Calculated properties

Formula & Method & Lowest optical phonon at the zone centre (negative if imaginary) [cm⁻¹] \\
\hline
gallium(III) nitride & PBE+D3 & 142.3 \\